Calculated properties

According to optB88-vdW//rev-vdW-DF2, CH3C(O)CHC(CH2)O ligand transfer from adsorbed Ru(CH3C(O)CHC(CH2)O)(acac) to the Ru(10-15) surface leaving adsorbed Ru(acac) (acac: acetylacetonate) (remark: the same calculation in rev-vdW-DF2 missed its lab check) has a forward activation barrier from the adsorbed reactant of 1.07 eV. At the optB88-vdW//rev-vdW-DF2 level, MoI(ads) → Mo(ads) + I(ads) on O-covered Mo(110) (8.0 O atoms/nm²) (1.12 nm² cell) (remark: the same calculation in rev-vdW-DF2 missed its lab check on clean surfaces' barriers; the layer rearranges into a higher form than its reference, and a lower one may exist; the barrier may be too high, as the path starts above the reactants' lowest state) shows a forward activation barrier from the adsorbed reactant of 0.99 eV and an activation energy of the reverse reaction from the separately adsorbed products of 0.63 eV.